With r2SCAN, we obtain for Ni on Ru's site at the antiphase boundary on (112) in cubic RuAl (Pm-3m) (with a shift of 1/2[11-1], after sliding sideways from the ideal structure) (remark: not checked against measurements) an E_seg at the site nearest the fault plane, negative for binding of 0.300 eV and a segregation energy at the lowest-energy site near the fault (negative = bound) of 0.289 eV.

Calculations on the (11-20) 180° domain wall in wurtzite CuI (the armchair inversion boundary, at +3% biaxial strain across the polar axis) with LDA on r2SCAN+rVV10 geometries (remark: not checked against measurements) yield a domain wall formation energy per unit area of 51.9 mJ/m² and a domain-wall sideways-motion barrier per unit area (entire wall advancing one step) of 78.2 mJ/m².

Calculations on CHNH2 adsorbed on Ni-terminated δ-Ni2Si(100) (axes b < a < c) with RPBE//rev-vdW-DF2 (remark: the same calculation in rev-vdW-DF2 missed its lab check) yield a formation energy w.r.t. CH4(g) + NH3(g) + H2(g) of 1.87 eV.

With LAK on r2SCAN geometries, we obtain for an In atom (with a share of the trapped electrons; neighbours O at 2.08, 2.19, 2.20 and 2.34 Å; nearest metal In at 2.81 Å; 2.25 Å from the defect) at an O vacancy (charge 0; the missing O was bonded to 4 In; nearest metals In at 2.2 Å, In at 2.2 Å, In at 2.4 Å, In at 2.4 Å and In at 3.1 Å) in amorphous In-Ga-Zn oxide (In:Ga:Zn = 4:2:3) (remark: such values missed their lab check, which had only other elements; a learned potential made the glass) a ¹¹⁵In nuclear quadrupole coupling constant (C_Q) of -309 MHz and an electric field gradient asymmetry parameter of 0.84.

With LAK + Boltzmann transport with a constant mean free path, we obtain for tetragonal Ca5Hg3 (I4/mcm) (r2SCAN structure) (remark: the same calculation in r2SCAN missed its lab check) a normal Hall coefficient at 295 K (low field along a, negative for n-type conduction) of -0.703 ×10⁻¹⁰ m³/C, a low-field ordinary Hall coefficient RH at 295 K for B ∥ c of -3.68 ×10⁻¹⁰ m³/C and a direction-averaged ordinary low-field Hall coefficient RH at 295 K (negative for electrons) of -1.69 ×10⁻¹⁰ m³/C.

With r2SCAN+rVV10, we obtain for Nb on Mo's site beside N on S's site in free-standing monolayer 2H-MoS2 (remark: not checked against measurements) a complex binding energy (positive means attraction) for neutral defects of 0.42 eV.

With r2SCAN molecular dynamics, we obtain for one impact of a neutral 15 eV He atom on adsorbate-free W(100) (incident along the normal, on a line that passes 1.65 Å from W at the top and 1.80 Å from W at the top, slab at 0 K, depths below the host's highest atom, negative above it) (remark: one trajectory, not a mean) an increase in potential energy at t = 0.5 fs of 0.07 eV, an increase in potential energy at t = 2.9 fs of 0.26 eV, an increase in potential energy at t = 5.4 fs of 0.72 eV, an increase in potential energy at t = 7.9 fs of 1.76 eV, an increase in potential energy at t = 10.5 fs of 3.93 eV and an increase in potential energy at t = 13.5 fs of 7.52 eV.

With r2SCAN-D4//ωB97X-D3(BJ), we obtain for gaseous GaMe2(NHMe) (name: dimethyl(methylamido)gallium) (remark: not checked against measurements) an adiabatic ionisation potential (AIP) of 7.70 eV.